First-principles data

Crystal & Case & Theory & Remark & Infrared intensity (per cell, field normal to the surface) [km/mol] \\
\hline
α-cristobalite SiO2(101) with 4.9 single silanols per nm² & band of the bend of OH bonded to Si (mixed with the Si-O stretch of OH bonded to Si; motion of the slab's own bonds; the higher in wavenumber of 2 such; one mode per cell) at the reacting site after the step O-HfCl3* + H2O2 → O-HfCl2(OOH)* + HCl (earlier: HfCl4 binds at O-H and loses Cl as HCl), 1.6 nm² cell & DFT-PBEsol & not checked against measurements; the product may have lower forms & 40 \\